Compound	Symmetry	Case	Functional	Remark	Result	observed
Mg2CdZnO4	P3m1	neutral Mg-on-Cd antisite, 32-atom cell, from the pure elements	PET-OMat-S (machine-learned potential)	-	energy of formation -3.41 eV	-
ordered Mg<sub>0.4</sub>Cd<sub>0.2</sub>Zn<sub>0.4</sub>O	Cm, no. 8	neutral vacancy on the Zn sublattice (site 1 of 2), 30-atom cell	GGA-PBEsol	-	net μ<sub>spin</sub> per cell 2 μ_B; largest single-site spin moment (m<sub>max</sub>) 0.279 μ_B	-
ordered Ge<sub>0.2</sub>Si<sub>0.8</sub> (100)	C2/m, no. 12	11.3 Å film, hydrogen-capped	DFT-LDA	-	calculated E<sub>g</sub> (direct) 1.182 eV	-
Sc2CN	P4/mmm	(110) surface, 4.6 Å film	GGA-PBEsol	doubtful: it includes the strain energy of another functional's geometry	specific surface energy 1.40 J/m^2	-
WC-type niobium nitride (11-20)	P-6m2, no. 187	14.6 Å film	DFT-LDA	-	work function φ 4.32 eV	NbN (phase not stated): work function = 3.92 eV
Fe3CoB2	Fmm2	(110) surface, 7.2 Å film	r²SCAN	-	DOS near E<sub>F</sub> (about ±0.2 eV) 0.524 states/eV per atom; spin polarisation near the Fermi level -51.74 %; largest single-site spin moment (m<sub>max</sub>) 2.839 μ_B	-
ScInAlN<sub>3</sub>	Cc, no. 9	-	GGA-PBEsol	doubtful	harmonic mean of the directional hole effective masses 1.619 m₀	-
RuCoGeSi	-	(100) film, about 14 Å thick (on the ordered crystal's own axes), with Pb for the outermost Ge	GGA-PBEsol	-	mean nearest-neighbour distance 2.347 angstrom; thickness between the outermost atoms 13.91 angstrom; distance from a substituted site to the nearest host atom in the film 2.650 angstrom	-
BN	P-6m2	sheet, 1 layer	revPBE	-	ionisation energy 5.71 eV	-
ordered Ga<sub>0.5</sub>Al<sub>0.5</sub>P<sub>0.875</sub>As<sub>0.125</sub>	P3m1, no. 156	neutral vacancy on the P sublattice (site 3 of 7), 48-atom cell, from the pure elements	GGA-PBEsol	doubtful	energy of formation 3.44 eV	-
La<sub>3</sub>Sn (111)	Pm-3m, no. 221	8.7 Å film	LDA (VWN)	doubtful: it includes the strain energy of another functional's geometry	specific surface energy 0.95 J/m^2	-
Cd<sub>3</sub>PbSn<sub>2</sub>S<sub>6</sub>	Pm, no. 6	-	PET-MAD-S 1.6 (machine-learned potential)	-	Hill shear modulus 23.85 GPa; Young's modulus (Voigt–Reuss–Hill average) 61.50 GPa; maximum zone-centre vibrational frequency of the computational cell 259.4 cm⁻¹; polycrystalline Poisson's ratio ν (Hill average) 0.289; v<sub>L</sub> (polycrystal) 3.698 km/s; shear sound speed (polycrystalline) 2.014 km/s	-